Simulation summary

Task: estimate the r²SCAN+U result for FeCoLa<sub>2</sub>Sr<sub>2</sub>O<sub>8</sub> (Pm, No. 6).
Answer: spontaneous magnetization 0.00 T and magnetic energy difference ΔE = E<sub>other</sub> − E<sub>FM</sub> (lowest-energy other order) -2 meV per magnetic atom

Q: What does DFT-r2SCAN give for Sc<sub>4</sub>LiO<sub>5</sub> (I4/m, No. 87)?
A: The G is 116 GPa and the Young's modulus is 285 GPa.